1. Co–I bond scission of CoI* to Co* + I* over Co(0001): r2SCAN+rVV10//rev-vdW-DF2 (remark: this method puts whole depositions too far uphill) reaction energy (each species adsorbed separately) -0.10 eV